First-principles data

crystal; case; functional; remark; result
α-cristobalite SiO₂(101) with a single-silanol density of 4.9 nm⁻²; "band of the antisymmetric Si-O stretch of O bonded to two Si (mixed with the rock of CH3 bonded to N; one mode per cell) at the reacting site after the step O-H* + SiMe2(NMe2)2 → O-SiMe(NMe2)2* + CH4, 1.6 nm² per periodic cell"; PBEsol; "not checked against measurements; the product may have lower forms; rough, from few k-points"; IR band intensity per simulation cell (sum over both field directions parallel to the surface) 130 km/mol
otherwise hydrogen-saturated 2×1 silicon (001) surface; band of the antisymmetric Si-Cl stretch of Cl bonded to Si (one mode per cell) at the reacting site after the step SiCl2(g) → SiCl2* (at the two atoms of one dimer (bare Ge and bare Ge)), 2.4 nm² per periodic cell; PBEsol; "not checked against measurements; the product may have lower forms"; integrated IR absorption intensity per cell, polarised along the surface normal 0.0 km/mol